First-principles data

## Ba₃SrO₃ in P4/nmm, #129
DFT (r2SCAN) results
calculated band gap: 0.0 eV

## Ac₄NiMn₃O₁₂ in P4/mnc, #128
r2SCAN+U results
bulk modulus: 171 GPa

## GaSbO₄ in I4₁md, #109
r2SCAN+rVV10 results
net magnetic moment: 0.0 μB per atom

## ZnSn₂Sb₂ in I4₁/amd, #141, (1 0 3) facet
r2SCAN+rVV10 results
work function: 4.5 eV

## Fe₂SiO₄ in Fddd, #70, (0 0 1) facet
DFT (r2SCAN) results
surface energy: 0.4 J/m²

## Ca2Si3S in R-3m
DFT (r2SCAN) results
density: 2.48 g/cm³
energy above competing phases: 38 meV/atom
cohesive energy: 4.52 eV/atom
states at Fermi level: 0.05 per eV per atom

## K3Cu3P2 in R-3m, light: 638, lifetime: 1, gap: HSE06, bands: semilocal, shift: -0.3
AMSET (on r2SCAN's bands) results
remark: with an input set by hand
mobility of electrons in the cell: 37.5 cm²/(V s)
mobility of holes in the cell: 7.9 cm²/(V s)

## Ni₂Ga₂O₅ in C2/m, #12
r2SCAN+U results
formation energy: -1.8 eV per atom

## Cr3Co27Pt10 in P-6m2
DFT (r2SCAN) results
volume: 12 Å³ per atom

## BaHg₃Sc₂Os₂O₁₂ in Pn3̄, #201
r2SCAN+rVV10 results
volume: 12 Å³ per atom

## GeS₂ in Cc, #9
r2SCAN+rVV10 results
net magnetic moment: 0.0 μB per atom

## SnTeO4 in Cmcm
r2SCAN+rVV10 results
volume: 13 Å³ per atom

## Sc2InN3 in P4/nmm
DFT (r2SCAN) results
net magnetic moment: 0.0 μB per atom

## CoGaHfS5 in P-1
r2SCAN+rVV10 results
formation energy: -0.9 eV per atom

## Ca₂RuIn in C2/m, #12
the learned potential PET-MAD, at its own relaxed structure and not DFT's results
volume in a learned potential, at its own relaxed structure: 27.52 Å³ per atom
formation energy in a learned potential, at its own relaxed structures: -0.126 eV per atom
energy above rivals in a learned potential, at its own relaxed structures: 232 meV per atom

## TiV₂Mn₄Ga in I4/mmm, #139, double counting: fixed, kelvin: 600
PBEsol+DMFT at 600 K with a fixed double counting results
magnetic ions' share of the states at the poorer edge of the gap by DMFT, taken as 0 if there is no gap or a wide band sets it: 0.00 %